Na/Y co-doped rocksalt ZnO with 8.33% Na and 8.33% Y on the cation sites, fully relaxed Zn40Na4Y4O48 supercell, one special quasi-random structure by r2SCAN+rVV10 -> ECN(Zn) 5.8, mean Zn bond length 2.134 Å, ECN(Y) 5.9, mean Y bond length 2.230 Å, ECN(Na) 5.8, mean Na bond length 2.281 Å
(Zn, Ta) co-doped rutile TiO2 with 4 Zn and 8 Ta on Ti sites in 12 formula units, lowest-energy configuration found, relaxed to zero stress, space group P42/mnm by r2SCAN+rVV10 (remark: not checked against measurements) -> effective co-ordination number of zinc 6, largest zinc shift from the ideal position 0.00 Å, largest oxygen shift from the ideal position 0.11 Å
zinc blende ZnO with Al on 4.17% of the cation sites and compensating vacancies on 2.08% of the cation sites, stress-free, one quasi-random Zn45Al2O48 cell by r2SCAN+rVV10 -> ECN(Zn) 4.0, mean Zn bond length 1.964 Å, ECN(Al) 4.0, mean Al bond length 1.778 Å, ECN(O) 3.9, mean O bond length 1.951 Å
planar-constrained hexagonal h-ZnO doped with Sc on 12.5% of cation sites and charge-balanced by 6.25% cation vacancies, fully relaxed Zn39Sc6O48 supercell, one special quasi-random structure by r2SCAN+rVV10 -> ECN(Zn) 4.2, mean Zn bond length 2.013 Å, ECN(Sc) 4.6, mean Sc bond length 2.023 Å, ECN(O) 4.1, mean O bond length 2.016 Å